Calculated properties

Q: What does DFT-r2SCAN give for LiCuGa2S4 (space group I-42m, no. 121)?
A: The shear modulus is 32 GPa and the Young's modulus is 84 GPa.

Q: What does r2SCAN+rVV10 give for Ac4Ga2AsN5 (space group C2/c, no. 15)?
A: The shear modulus is 39 GPa and the Young's modulus is 104 GPa.

Task: estimate the DFT-r2SCAN result for In2AlN3 (space group Cmc21, no. 36).
Answer: shear modulus 77 GPa and Young's modulus 200 GPa

Q: What does DFT-r2SCAN give for Ti4RuO10 (space group P42/mnm, no. 136)?
A: The shear modulus is 107 GPa and the Young's modulus is 276 GPa.

Task: estimate the DFT-r2SCAN result for Cr3B2 (space group P4/mbm, no. 127).
Answer: shear modulus 217 GPa and Young's modulus 504 GPa

Q: What does DFT-r2SCAN give for Ti2W2N5 (space group P-3m1, no. 164)?
A: The shear modulus is 73 GPa and the Young's modulus is 186 GPa.

Task: estimate the DFT-r2SCAN result for YCu2Al5 (space group Immm, no. 71).
Answer: shear modulus 66 GPa and Young's modulus 163 GPa

Task: estimate the DFT-r2SCAN result for PoO2 (polonium dioxide) (space group Pbca, no. 61).
Answer: shear modulus 36 GPa and Young's modulus 80 GPa

Q: What does DFT-r2SCAN give for Mg3Hf5O13 (space group P1, no. 1)?
A: The shear modulus is 78 GPa and the Young's modulus is 201 GPa.

Task: estimate the DFT-r2SCAN result for Nb6O (space group P-1, no. 2).
Answer: shear modulus 65 GPa and Young's modulus 175 GPa

Q: What does DFT-r2SCAN give for monoclinic barium bismuthate (space group C2/m, no. 12)?
A: The shear modulus is 46 GPa and the Young's modulus is 123 GPa.

Q: What does DFT-r2SCAN give for Sc2GeS (space group R-3m, no. 166)?
A: The shear modulus is 52 GPa and the Young's modulus is 129 GPa.